r2SCAN+U+rVV10 run on NiTeO4 (P2/m) finished: exfoliation energy = 22.0 meV/Å², energy cost per atom of exfoliating a layer = 59 meV/atom, ionization potential of the 2D sheet = 7.74 eV, electron affinity (EA) of a single layer = 5.68 eV
r2SCAN with HSE06 band edges run on Hf2Pd2AlSb (I-42d), aluminum vacancy (VAl), in the growth regime where the defect forms most readily finished: energy of formation for net charge +3 with the electron chemical potential at the VBM = 2.83 eV, energy of formation for net charge +2 with the electron chemical potential at the VBM = 2.89 eV, energy of formation for net charge +1 with the electron chemical potential at the VBM = 3.09 eV, energy of formation for net charge 0 with the electron chemical potential at the VBM = 3.41 eV, energy of formation for net charge -1 with the electron chemical potential at the VBM = 4.08 eV, energy of formation for net charge -2 with the electron chemical potential at the VBM = 4.84 eV
r²SCAN run on LaPt2Si2 (P4/nmm), neutral Si vacancy, site 2b at 0.75 0.25 0.5, Si-rich finished: formation energy E_f = 1.61 eV
r2SCAN with HSE06 band edges run on zinc-blende GaN (F-43m), Ga vacancy finished: emission FWHM at 300 K for electron capture in charge state 0 = 0.41 eV
r2SCAN with HSE06 band edges run on CuHg2GaS4 (I-4), fluorine replacing sulfur (FS), in the growth regime where the defect forms most readily (remark: further charges may be stable) finished: E_form (E_F at midgap) = 0.68 eV
r2SCAN+rVV10 run on Bi-IV, (1 0 0) facet, outermost layer Bi, subsurface 2 Bi finished: isotropic part of the surface stress tensor (positive for tension) = 0.2 N/m
r2SCAN+rVV10 run on CaRhB (P4/nmm) finished: theoretical E_g = 0.00 eV
r2SCAN+rVV10 run on ordered MgTe0.75Se0.25 (P-4m2), (0 0 1) facet, outermost layer a half layer of Mg, subsurface Se, from the bulk band edges finished: E_vac − E_VBM = 7.37 eV
r2SCAN+rVV10 run on In2NpBr4F2 (C2/m) finished: size of the spin moment per neptunium atom with spin-orbit interaction included = 2.41 μB, total spin magnetic moment with spin-orbit coupling = 2.88 μB per formula unit
r²SCAN run on chalcopyrite MgSnP2 finished: atomic volume = 25.0 Å³/atom
r2SCAN+rVV10 with HSE06 band edges run on chalcopyrite CdSiSb2, interstitial hydrogen atom (H_i) finished: transition level ε(+/-) measured from the VBM = 0.27 eV, transition level ε(+/-) measured down from the CBM = 0.67 eV
r²SCAN run on Ca3AgAl3Ge2 (P-62m), (10-10) facet, outermost layer Ca, subsurface Ge finished: specific surface energy = 1.02 J/m^2
HSE run on alpha-SnO, nitrogen-vacancy pair (NO–VO) finished: metastable transition level ε(+/0) measured from the VBM = 0.58 eV, metastable donor ionization energy (+/0) = 0.03 eV, metastable acceptor ionization energy (0/-) = 0.43 eV, metastable transition level ε(0/-) measured down from the CBM = 0.18 eV
r²SCAN run on Zr2FePdBi2 (I-42d), (1 1 0) facet, outermost layer Zr2FePdBi2, subsurface Zr2FePdBi2 finished: energy separation of unfilled surface states below the conduction-band bottom = 0.47 eV, isotropic part of the surface stress tensor (positive for tension) = 1.5 N/m
HSE run on zinc-blende GaSb, gallium-vacancy pair (GaSb–VSb) (remark: Ga_Sb–v_Sb(-3) can rearrange into a lower defect; the host may rearrange around Ga_Sb–v_Sb(-3); Ga_Sb–v_Sb can rearrange into a lower defect) finished: transition level ε(-/3-) measured from the VBM = 0.68 eV, transition level ε(-/3-) measured down from the CBM = 0.08 eV
r2SCAN with HSE06 band edges run on KNaNdTaO5 (P4/nmm), N on O's site, site 2c at 0.25 0.25 0.97 finished: emission FWHM at 300 K for electron capture in charge state 0 = 0.67 eV